Simulation summary

vdW-DF3-opt2 gives Cd$_{2}$ZnS$_{3}$ (space group Cm) a calculated energy gap of 1.1 eV.
HSE06 hybrid DFT gives SnGe$_{5}$Se$_{3}$Te$_{2}$S (space group Cm) a calculated energy gap of 0.4 eV.